Calculated properties

Ta3W2Ir (space group P4/mmm) was studied in DFT-r2SCAN, where its ⟨V_Bader⟩(Ta) equals 14.0 Å^3, its ⟨V_Bader⟩(W) equals 18.6 Å^3 and its ⟨V_Bader⟩(Ir) equals 20.5 Å^3.
CaLa2MgN (space group P4/mmm) was studied in r2SCAN+rVV10, where its ⟨V_Bader⟩(Ca) equals 16.1 Å^3, its ⟨V_Bader⟩(La) equals 29.7 Å^3, its ⟨V_Bader⟩(Mg) equals 40.5 Å^3 and its ⟨V_Bader⟩(N) equals 17.5 Å^3.
Hf3AlB4 (space group Pmmm) was studied in DFT-r2SCAN, where its ⟨V_Bader⟩(Hf) equals 12.8 Å^3, its ⟨V_Bader⟩(Al) equals 14.4 Å^3 and its ⟨V_Bader⟩(B) equals 10.6 Å^3.
Within DFT-r2SCAN, Pt4V (space group No. 87) is found to have a ⟨V_Bader⟩(V) of 9.1 Å^3 and a ⟨V_Bader⟩(Pt) of 16.3 Å^3.
K2UO4 (space group I4/mmm) was studied in DFT-r2SCAN, where its ⟨V_Bader⟩(K) equals 20.3 Å^3, its ⟨V_Bader⟩(U) equals 14.1 Å^3 and its ⟨V_Bader⟩(O) equals 17.0 Å^3.
Within DFT-r2SCAN, AuMg2Y (space group No. 216) is found to have a ⟨V_Bader⟩(Y) of 17.4 Å^3, a ⟨V_Bader⟩(Mg) of 11.6 Å^3 and a ⟨V_Bader⟩(Au) of 44.8 Å^3.
Within DFT-r2SCAN, HfSc3Zr4 (space group No. 25) is found to have a ⟨V_Bader⟩(Sc) of 15.2 Å^3, a ⟨V_Bader⟩(Hf) of 31.5 Å^3 and a ⟨V_Bader⟩(Zr) of 27.5 Å^3.
FrLiCO3 (space group P21/c) was studied in DFT-r2SCAN, where its ⟨V_Bader⟩(Fr) equals 38.9 Å^3, its ⟨V_Bader⟩(Li) equals 3.1 Å^3, its ⟨V_Bader⟩(C) equals 3.3 Å^3 and its ⟨V_Bader⟩(O) equals 17.1 Å^3.
Within DFT-r2SCAN, Pd2SbSc (space group No. 225) is found to have a ⟨V_Bader⟩(Sc) of 10.6 Å^3, a ⟨V_Bader⟩(Pd) of 19.3 Å^3 and a ⟨V_Bader⟩(Sb) of 21.5 Å^3.
Within DFT-r2SCAN, antimony pentoxide (space group No. 55) is found to have a ⟨V_Bader⟩(Sb) of 8.8 Å^3 and a ⟨V_Bader⟩(O) of 13.5 Å^3.
Within DFT-r2SCAN, half-Heusler LuNiBi (space group F-43m) is found to have a ⟨V_Bader⟩(Lu) of 15.6 Å^3, a ⟨V_Bader⟩(Ni) of 17.5 Å^3 and a ⟨V_Bader⟩(Bi) of 31.0 Å^3.
NPtRhSr2 (space group No. 123) was studied in DFT-r2SCAN, where its ⟨V_Bader⟩(Sr) equals 17.9 Å^3, its ⟨V_Bader⟩(Rh) equals 23.2 Å^3, its ⟨V_Bader⟩(Pt) equals 34.9 Å^3 and its ⟨V_Bader⟩(N) equals 12.6 Å^3.
Within DFT-r2SCAN, AsCTiV (space group No. 164) is found to have a ⟨V_Bader⟩(Ti) of 8.9 Å^3, a ⟨V_Bader⟩(V) of 8.7 Å^3, a ⟨V_Bader⟩(C) of 12.5 Å^3 and a ⟨V_Bader⟩(As) of 19.8 Å^3.
C3TaZr2 (space group No. 62) was studied in DFT-r2SCAN, where its ⟨V_Bader⟩(Zr) equals 11.1 Å^3, its ⟨V_Bader⟩(Ta) equals 11.6 Å^3 and its ⟨V_Bader⟩(C) equals 13.4 Å^3.
Within DFT-r2SCAN, HfLa2Se5 (space group No. 62) is found to have a ⟨V_Bader⟩(La) of 21.1 Å^3, a ⟨V_Bader⟩(Hf) of 13.5 Å^3 and a ⟨V_Bader⟩(Se) of 28.9 Å^3.
CaO7Ti3 (space group No. 62) was studied in DFT-r2SCAN, where its ⟨V_Bader⟩(Ca) equals 12.0 Å^3, its ⟨V_Bader⟩(Ti) equals 7.9 Å^3 and its ⟨V_Bader⟩(O) equals 15.7 Å^3.
Within DFT-r2SCAN, CuLiS3Th (space group No. 63) is found to have a ⟨V_Bader⟩(Li) of 4.6 Å^3, a ⟨V_Bader⟩(Cu) of 13.4 Å^3, a ⟨V_Bader⟩(Th) of 20.4 Å^3 and a ⟨V_Bader⟩(S) of 29.9 Å^3.
Mg5Au3 (space group I4/mcm) was studied in DFT-r2SCAN, where its ⟨V_Bader⟩(Mg) equals 6.6 Å^3 and its ⟨V_Bader⟩(Au) equals 39.0 Å^3.
Within r2SCAN+rVV10, Cl2HPa (space group No. 194) is found to have a ⟨V_Bader⟩(Pa) of 19.8 Å^3, a ⟨V_Bader⟩(H) of 6.4 Å^3 and a ⟨V_Bader⟩(Cl) of 28.4 Å^3.
Within DFT-r2SCAN, Ni2SbY (space group No. 194) is found to have a ⟨V_Bader⟩(Y) of 14.7 Å^3, a ⟨V_Bader⟩(Ni) of 15.8 Å^3 and a ⟨V_Bader⟩(Sb) of 23.6 Å^3.
AlRu2Y2 (space group No. 15) was studied in DFT-r2SCAN, where its ⟨V_Bader⟩(Y) equals 16.0 Å^3, its ⟨V_Bader⟩(Ru) equals 28.6 Å^3 and its ⟨V_Bader⟩(Al) equals 12.0 Å^3.
Within DFT-r2SCAN, ordered Hf0.2Zr0.8Ru (space group No. 123) is found to have a ⟨V_Bader⟩(Hf) of 13.0 Å^3, a ⟨V_Bader⟩(Zr) of 13.0 Å^3 and a ⟨V_Bader⟩(Ru) of 21.4 Å^3.
Within DFT-r2SCAN, Bi2O4Sr (space group No. 80) is found to have a ⟨V_Bader⟩(Sr) of 20.3 Å^3, a ⟨V_Bader⟩(Bi) of 21.2 Å^3 and a ⟨V_Bader⟩(O) of 17.1 Å^3.
Al3CrSc2 (space group No. 194) was studied in DFT-r2SCAN, where its ⟨V_Bader⟩(Sc) equals 12.8 Å^3, its ⟨V_Bader⟩(Cr) equals 20.5 Å^3 and its ⟨V_Bader⟩(Al) equals 20.6 Å^3.